LaSi₂P₆ (space group Cmc2₁) by r2SCAN meta-GGA → atomic volume 21.0 Å³/atom
NpPt₂Zn₄ (space group P4₂/mnm) by r2SCAN meta-GGA → atomic volume 17.1 Å³/atom
MgIn2SnAs4H (space group Cm), no spin by r2SCAN meta-GGA → atomic volume 25.9 Å³/atom
CuSc₅Se₄ (space group I4/m) by r2SCAN meta-GGA → atomic volume 20.1 Å³/atom